{"formula": "Co2Pd", "sg": "I4/mmm", "xc": "DFT (PBEsol)", "ωp for majority-spin electrons [eV]": 5.2, "majority-spin electronic density of states N_↑(EF) [per eV per atom]": 0.17, "λ (majority spin)": 0.10, "majority-spin transport electron-phonon coupling constant": 0.081, "plasma frequency of the minority-spin carriers [eV]": 3.8, "minority-spin density of states at the Fermi level [per eV per atom]": 0.59}
{"formula": "MoSi2-type CuHf2", "xc": "r2SCAN meta-GGA", "ħω_p [eV]": 3.5, "rms Fermi velocity √⟨v_F²⟩ [×10⁶ m/s]": 0.43, "DOS at EF summed over both spin channels [per eV per atom]": 0.49, "dimensionless electron–phonon coupling (EPC) strength λ": 0.32, "transport e-ph coupling strength (λtr)": 0.35, "energy below which phonons contribute 50% of the transport coupling constant λtr [meV]": 12}
{"formula": "Al4ZrSc", "sg": "F-43m, No. 216", "xc": "r2SCAN meta-GGA", "ħω_p [eV]": 2.8, "rms Fermi velocity √⟨v_F²⟩ [×10⁶ m/s]": 0.41, "ħω_ln [meV]": 26, "root-mean-square phonon energy ħω_2 weighted by electron–phonon coupling [meV]": 28, "λ⟨ω²⟩ [meV²]": 89, "phonon energy ħω where cumulative λ(ω) reaches λ/2 [meV]": 25}
{"formula": "DyNi4B", "sg": "P6/mmm", "xc": "r2SCAN meta-GGA", "ħω_p [eV]": 3.7, "rms Fermi velocity √⟨v_F²⟩ [×10⁶ m/s]": 0.42, "ħω_ln [meV]": 18, "root-mean-square phonon energy ħω_2 weighted by electron–phonon coupling [meV]": 26, "λ⟨ω²⟩ [meV²]": 160, "phonon energy ħω where cumulative λ(ω) reaches λ/2 [meV]": 17}
{"formula": "Al3Ru4Fe", "sg": "P4/mmm, No. 123", "xc": "DFT (PBEsol)", "plasma frequency per spin channel [eV]": 2.9, "density of states at the Fermi level per spin [per eV per atom]": 0.28, "λep in each spin channel": 0.22, "transport electron-phonon coupling constant for each spin channel": 0.22}
{"formula": "Zr3ScN4", "sg": "Pm-3m, No. 221", "xc": "r2SCAN meta-GGA", "ħω_p [eV]": 7.7, "rms Fermi velocity √⟨v_F²⟩ [×10⁶ m/s]": 0.98, "ħω_ln [meV]": 35, "root-mean-square phonon energy ħω_2 weighted by electron–phonon coupling [meV]": 43, "λ⟨ω²⟩ [meV²]": 1100, "phonon energy ħω where cumulative λ(ω) reaches λ/2 [meV]": 32}
{"formula": "MoTaN", "sg": "P4/nmm, No. 129", "xc": "r2SCAN meta-GGA", "remark": "Its bands change steeply within kT of the Fermi level, as in a semimetal, so the values depend strongly on where the functional puts the bands' edges", "ħω_p [eV]": 5.5, "rms Fermi velocity √⟨v_F²⟩ [×10⁶ m/s]": 0.79, "DOS at EF summed over both spin channels [per eV per atom]": 0.23, "dimensionless electron–phonon coupling (EPC) strength λ": 0.41, "transport e-ph coupling strength (λtr)": 0.60, "energy below which phonons contribute 50% of the transport coupling constant λtr [meV]": 18}
{"formula": "Sc6Te2S", "sg": "C2/m, No. 12", "xc": "r2SCAN meta-GGA", "ħω_p [eV]": 2.3, "rms Fermi velocity √⟨v_F²⟩ [×10⁶ m/s]": 0.25, "DOS at EF summed over both spin channels [per eV per atom]": 0.70, "dimensionless electron–phonon coupling (EPC) strength λ": 0.37, "transport e-ph coupling strength (λtr)": 0.41, "energy below which phonons contribute 50% of the transport coupling constant λtr [meV]": 18}
{"formula": "Ta3B2", "sg": "P4/mbm, No. 127", "xc": "r2SCAN meta-GGA", "ħω_p [eV]": 4.8, "rms Fermi velocity √⟨v_F²⟩ [×10⁶ m/s]": 0.66, "ħω_ln [meV]": 27, "root-mean-square phonon energy ħω_2 weighted by electron–phonon coupling [meV]": 37, "λ⟨ω²⟩ [meV²]": 280, "phonon energy ħω where cumulative λ(ω) reaches λ/2 [meV]": 23}
{"formula": "LaCoGe3", "sg": "I4mm", "xc": "r2SCAN meta-GGA", "ħω_p [eV]": 3.5, "rms Fermi velocity √⟨v_F²⟩ [×10⁶ m/s]": 0.50, "ħω_ln [meV]": 17, "root-mean-square phonon energy ħω_2 weighted by electron–phonon coupling [meV]": 20, "λ⟨ω²⟩ [meV²]": 110, "phonon energy ħω where cumulative λ(ω) reaches λ/2 [meV]": 18}
{"formula": "Zn3Ag2La", "sg": "P6/mmm, No. 191", "xc": "r2SCAN meta-GGA", "ħω_p [eV]": 5.1, "rms Fermi velocity √⟨v_F²⟩ [×10⁶ m/s]": 0.64, "DOS at EF summed over both spin channels [per eV per atom]": 0.46, "dimensionless electron–phonon coupling (EPC) strength λ": 0.59, "transport e-ph coupling strength (λtr)": 0.56, "energy below which phonons contribute 50% of the transport coupling constant λtr [meV]": 9.1}
{"formula": "Y2PSe", "sg": "R-3m, No. 166", "xc": "r2SCAN meta-GGA", "ħω_p [eV]": 4.6, "rms Fermi velocity √⟨v_F²⟩ [×10⁶ m/s]": 0.75, "DOS at EF summed over both spin channels [per eV per atom]": 0.34, "dimensionless electron–phonon coupling (EPC) strength λ": 0.28, "transport e-ph coupling strength (λtr)": 0.34, "energy below which phonons contribute 50% of the transport coupling constant λtr [meV]": 18}
{"formula": "PtBaGe", "sg": "P2_13, No. 198", "xc": "r2SCAN meta-GGA", "ħω_p [eV]": 2.4, "rms Fermi velocity √⟨v_F²⟩ [×10⁶ m/s]": 0.54, "ħω_ln [meV]": 11, "root-mean-square phonon energy ħω_2 weighted by electron–phonon coupling [meV]": 15, "λ⟨ω²⟩ [meV²]": 42, "phonon energy ħω where cumulative λ(ω) reaches λ/2 [meV]": 12}
{"formula": "RuPrGe", "sg": "P4/nmm, No. 129", "xc": "r2SCAN meta-GGA", "ħω_p [eV]": 3.3, "rms Fermi velocity √⟨v_F²⟩ [×10⁶ m/s]": 0.35, "DOS at EF summed over both spin channels [per eV per atom]": 0.73, "dimensionless electron–phonon coupling (EPC) strength λ": 0.50, "transport e-ph coupling strength (λtr)": 0.56, "energy below which phonons contribute 50% of the transport coupling constant λtr [meV]": 12}
{"formula": "Ag3Pt", "sg": "Pm-3m, No. 221", "xc": "r2SCAN meta-GGA", "ħω_p [eV]": 7.1, "rms Fermi velocity √⟨v_F²⟩ [×10⁶ m/s]": 1.01, "DOS at EF summed over both spin channels [per eV per atom]": 0.32, "dimensionless electron–phonon coupling (EPC) strength λ": 0.12, "transport e-ph coupling strength (λtr)": 0.12, "energy below which phonons contribute 50% of the transport coupling constant λtr [meV]": 13}
{"formula": "CrSi2-type TaGe2", "xc": "r2SCAN meta-GGA", "plasma frequency along the a axis [eV]": 3.9, "plasma energy along the c axis [eV]": 3.9}